Simulation summary

When Ca<sub>5</sub>MgTe<sub>6</sub> in C2/m (300 K) is calculated with r²SCAN+rVV10, the frequency below which heat is carried in 100 nm grains (50%) is 58 cm-1 and the frequency below which heat is carried in 100 nm grains (90%) is 100 cm-1.

When SrCoOSe in P6<sub>3</sub>mc (300 K) is calculated with DFT-r2SCAN, the frequency below which heat is carried in 100 nm grains (50%) is 81 cm-1 and the frequency below which heat is carried in 100 nm grains (90%) is 147 cm-1.

We ran DFT-r2SCAN on AlSnO<sub>3</sub> in P-31m (300 K) and found that its frequency below which heat is carried in 100 nm grains (50%) is 87 cm-1 and its frequency below which heat is carried in 100 nm grains (90%) is 327 cm-1.

We ran r²SCAN+rVV10 on ordered Ba<sub>0.25</sub>Ca<sub>0.75</sub>Te in P6<sub>3</sub>/mmc (600 K) and found that its frequency below which heat is carried in 100 nm grains (50%) is 55 cm-1 and its frequency below which heat is carried in 100 nm grains (90%) is 94 cm-1.

When IrAsSe in Pca2<sub>1</sub> (600 K) is calculated with DFT-r2SCAN, the frequency below which heat is carried in 100 nm grains (50%) is 87 cm-1 and the frequency below which heat is carried in 100 nm grains (90%) is 172 cm-1.

When La(CN<sub>2</sub>)F in P2<sub>1</sub>/m (600 K) is calculated with DFT-r2SCAN, the frequency below which heat is carried in 100 nm grains (50%) is 63 cm-1 and the frequency below which heat is carried in 100 nm grains (90%) is 243 cm-1.

When CsDyS<sub>2</sub> in P6<sub>3</sub>/mmc (300 K) is calculated with r²SCAN+rVV10, the frequency below which heat is carried in 100 nm grains (50%) is 60 cm-1 and the frequency below which heat is carried in 100 nm grains (90%) is 114 cm-1.

We ran DFT-r2SCAN on ordered CaSe<sub>0.5</sub>S<sub>0.5</sub> in P4/mmm (600 K) and found that its frequency below which heat is carried in 100 nm grains (50%) is 101 cm-1 and its frequency below which heat is carried in 100 nm grains (90%) is 179 cm-1.

We ran DFT-r2SCAN on Li4Sr3Ge2N6 in C2/m (at 300 K) and found that its frequency below which heat is carried in 100 nm grains (50%) is 80 cm-1 and its frequency below which heat is carried in 100 nm grains (90%) is 330 cm-1.

When TiFeRhAl in F-43m (600 K) is calculated with DFT-r2SCAN, the frequency below which heat is carried in 100 nm grains (50%) is 152 cm-1 and the frequency below which heat is carried in 100 nm grains (90%) is 279 cm-1.

When ordered Ba<sub>1.5</sub>Sr<sub>0.5</sub>MgSi<sub>2</sub>O<sub>7</sub> in Cm (600 K) is calculated with DFT-r2SCAN, the frequency below which heat is carried in 100 nm grains (50%) is 56 cm-1 and the frequency below which heat is carried in 100 nm grains (90%) is 496 cm-1.

We ran r²SCAN+U+rVV10 on alpha-VTeO<sub>4</sub> in P2<sub>1</sub>/c (600 K) and found that its frequency below which heat is carried in 100 nm grains (50%) is 68 cm-1 and its frequency below which heat is carried in 100 nm grains (90%) is 394 cm-1.

We ran DFT-r2SCAN on NaPr<sub>2</sub>(SO<sub>4</sub>)<sub>2</sub>F<sub>3</sub> in C2/c (300 K) and found that its frequency below which heat is carried in 100 nm grains (50%) is 58 cm-1 and its frequency below which heat is carried in 100 nm grains (90%) is 183 cm-1.

When In(SeO3)Cl in Pbca (at 600 K) is calculated with r²SCAN+rVV10, the frequency below which heat is carried in 100 nm grains (50%) is 46 cm-1 and the frequency below which heat is carried in 100 nm grains (90%) is 136 cm-1.

When barium borophosphate (BaBPO<sub>5</sub>) in P3<sub>1</sub>21 (300 K) is calculated with DFT-r2SCAN, the frequency below which heat is carried in 100 nm grains (50%) is 82 cm-1 and the frequency below which heat is carried in 100 nm grains (90%) is 636 cm-1.

We ran r²SCAN+rVV10 on ZnIn2Te2S2 in P1 (at 600 K) and found that its frequency below which heat is carried in 100 nm grains (50%) is 36 cm-1 and its frequency below which heat is carried in 100 nm grains (90%) is 59 cm-1.